Computed values

[r2SCAN+rVV10] bare bixbyite Y2O3(111), reaction YCl3(N2H4)* + 3 H* (on O) → Y vacancy holding 3 H + YCl3(N2H4)(g) at a top Y atom (originally bonded to 5 O), 1.94 nm² cell (remark: not checked against measurements; a state may be metastable): etch product desorption energy = 6.90 eV
[HSE06-D3(BJ)//r2SCAN+rVV10] ScF3(100) at its fivefold site, reaction Sc(OiPr)3* → Sc vacancy + Sc(OiPr)3(g) at a top Sc atom (originally bonded to 5 F), 1.62 nm² cell (remark: not checked against measurements; a state may be metastable; includes a rearrangement of the surface; the vacancy's form may be peculiar to r2SCAN+rVV10): etch product desorption energy = 5.64 eV
[rev-vdW-DF2//r2SCAN+rVV10] FeCl2(10-14), reaction Fe(hfac)2* → Fe vacancy + Fe(hfac)2(g) at a top Fe atom (originally bonded to 5 Cl), 1.50 nm² cell (remark: not checked against measurements; includes a rearrangement of the surface; its electronic state is in doubt; the vacancy's form may be peculiar to r2SCAN+rVV10): etch product desorption energy = 0.19 eV
[r2SCAN+rVV10] HfF4(100), reaction Hf(dmae)2* + 2 F* → Hf vacancy + HfF2(dmae)2(g) (dmae = 2-dimethylaminoethoxide) at a top Hf atom (originally bonded to 6 F), 1.52 nm² cell (remark: not checked against measurements; a state may be metastable): etch product desorption energy = 4.32 eV
[HSE06-D3(BJ)//r2SCAN+rVV10] α-AlF3(01-12) at its sixfold site, reaction Al(CH3CN)2* + 3 F* → Al vacancy + AlF3(CH3CN)2(g) at a top Al atom (originally bonded to 6 F), 1.92 nm² cell (remark: not checked against measurements; a state may be metastable): etch product desorption energy = 4.82 eV
[ωB97M-V//r2SCAN+rVV10] exposed (100) plane of delta-phase ZnCl2, reaction Zn(SMe2)2* + 2 Cl* → Zn vacancy + ZnCl2(SMe2)2(g) at a top Zn atom (originally bonded to 4 Cl), 1.82 nm² supercell (remark: not checked against measurements; a state may be metastable): etch product desorption energy = 1.96 eV
[HSE06-D3(BJ)//r2SCAN+rVV10] (10-14) surface of MnCl2, reaction Mn(CF3COO)2* → Mn vacancy + Mn(CF3COO)2(g) at a top Mn atom (originally bonded to 5 Cl), 1.58 nm² supercell (remark: not checked against measurements): etch product desorption energy = 2.85 eV
[RPBE//r2SCAN+rVV10] clean (0001)-oriented α-Al2O3 slab, reaction AlCl3(py)* + 3 H* (on O) → Al vacancy holding 3 H + AlCl3(py)(g) (py = pyridine) at a top Al atom (originally bonded to 3 O), 1.37 nm² supercell (remark: not checked against measurements; a state may be metastable): etch product desorption energy = 1.04 eV
[HSE06-D3(BJ)//r2SCAN+rVV10] (110) surface of MgF2, reaction Mg(THF)* + 2 F* → Mg vacancy + MgF2(THF)(g) at a top Mg atom (originally bonded to 5 F), 1.58 nm² supercell (remark: not checked against measurements): etch product desorption energy = 6.06 eV
[r2SCAN+rVV10] (110) surface of CuBr, reaction Cu(py)2* + Br* → Cu vacancy + CuBr(py)2(g) (py = pyridine) at a top Cu atom (originally bonded to 3 Br), 1.78 nm² supercell (remark: not checked against measurements; the whole slab distorted, so it may not be the real surface): etch product desorption energy = 2.22 eV
[ωB97M-V//r2SCAN+rVV10] fluorinated monoclinic HfO2(-111), with 18.3 F per nm², reaction HfH3* + F* → Hf vacancy + HfH3F(g) at a top Hf atom (originally bonded to 6 F; already out on the surface, 6.3 Å from its lattice site), in a rebuilt form of the surface, 1.31 nm² cell (remark: not checked against measurements; includes a rearrangement of the surface; the surface has many rebuilt forms, and lower ones may exist; the surface is metastable, as it has a lower form): etch product desorption energy = 3.20 eV
[HSE06-D3(BJ)//r2SCAN+rVV10] (110) surface of CuCl, reaction Cu(dmae)* → Cu vacancy + Cu(dmae)(g) (dmae = 2-dimethylaminoethoxide) at a top Cu atom (originally bonded to 3 Cl), 1.60 nm² supercell (remark: not checked against measurements; the whole slab distorted, so it may not be the real surface): etch product desorption energy = 3.41 eV